Simulation summary

* cubic CaWF6 (#225): r2SCAN-L energy of formation -2.94 eV per atom
* orthorhombic LaPd3Ge (#74): rev-vdW-DF2 (remark: doubtful: it includes the strain energy of another functional's geometry) energy of formation -0.71 eV per atom
* trigonal Sn3Zn2CdSe3Te3 (#157): PET-MAD-S 1.6 (machine-learned potential) energy of formation -0.47 eV per atom
* hexagonal Sc3Zr3VBi2 (#189): r²SCAN energy of formation -0.30 eV per atom
* monoclinic ordered NiGeTe0.5Se0.5 (#4): DFT-LDA (remark: doubtful: it includes the strain energy of another functional's geometry) energy of formation -0.20 eV per atom
* cubic ZrRuFeSi (#216): RPA@r2SCAN energy of formation -0.54 eV per atom
* trigonal Pb2Bi2S5 (#164), P-3m1 order with 0% unlike pairs: r2SCAN+rVV10 (remark: doubtful: it includes the strain energy of another functional's geometry) energy of formation -0.41 eV per atom
* monoclinic SnPt2Se6 (#12): rev-vdW-DF2 energy of formation -0.38 eV per atom